| Compound | Space group | Case | Theory | Remark | κ_L (⊥ c, 300 K) [W/m-K] | Lattice thermal conductivity along the c axis at 300 K [W/m-K] |
|---|---|---|---|---|---|---|
| ZnInGaO4 (IGZO) | R3m, No. 160 | Br-for-O substitution, ordered model, O site with 1 Ga and 3 Zn neighbors, q = +1, defect density 1e20 cm⁻³, without phonon-carrier scattering | HSE06 (partly with r²SCAN force constants) + T-matrix and Boltzmann transport | the same calculation in r2SCAN missed its lab check on dopants that give free carriers; the defect's scattering is probably a little low; the real, disordered material conducts heat much less well | 20.7 | 14.8 |